DFT results

- chlorine abstraction from adsorbed Al(N(CH3)2)2Cl by the aluminum/nickel-terminated (110) face of NiAl to leave Al(N(CH3)2)2 and Cl on the surface: harmonic transition-state theory on optB88-vdW//rev-vdW-DF2 (remark: the same calculation in rev-vdW-DF2 missed its lab check on barriers; the saddle has no imaginary mode on a rigid slab) log10 of the forward rate constant in s⁻¹ (200 °C) 5.0, log10 of the forward rate constant in s⁻¹ (300 °C) 6.7, log10 of the forward rate constant in s⁻¹ (400 °C) 7.8, log10 of the backward rate constant in s⁻¹ (300 °C, per site at unit coverages) 13.1, log10 of the reaction probability per collision from the gas (300 °C) 0.0
- reaction MoH2Cp2* + H* → MoHCp2* + H2* on Mo(111): harmonic transition-state theory on optB88-vdW//rev-vdW-DF2 (remark: the same calculation in rev-vdW-DF2 missed its lab check on barriers; the barrier may be far too high, as the path may not begin at the reactant's lowest pose) log10 of the forward rate constant in s⁻¹ (200 °C, per site at unit coverages) -0.1, log10 of the forward rate constant in s⁻¹ (300 °C, per site at unit coverages) 2.2, log10 of the forward rate constant in s⁻¹ (400 °C, per site at unit coverages) 3.9, log10 of the backward rate constant in s⁻¹ (300 °C, per site at unit coverages) -4.3
- the reaction Ti(CH3)F3* → TiF3* + CH3* on Al-terminated γ-TiAl(110): harmonic transition-state theory on r2SCAN+rVV10//rev-vdW-DF2 (remark: the same calculation in rev-vdW-DF2 missed its lab check on barriers; the slab's lower magnetic state isn't used) log10 of the forward rate constant in s⁻¹ (200 °C) 2.3, log10 of the forward rate constant in s⁻¹ (300 °C) 4.3, log10 of the forward rate constant in s⁻¹ (400 °C) 5.7
- the reaction CHCHCHCHCCHC* → CCHCHCHCCHC* + H* on Ru(10-11): harmonic transition-state theory on rev-vdW-DF2 (remark: this method missed its lab check on barriers) log10 of the forward rate constant in s⁻¹ (200 °C) 12.1, log10 of the forward rate constant in s⁻¹ (300 °C) 12.4, log10 of the forward rate constant in s⁻¹ (400 °C) 12.6, log10 of the backward rate constant in s⁻¹ (300 °C, per site at unit coverages) 5.6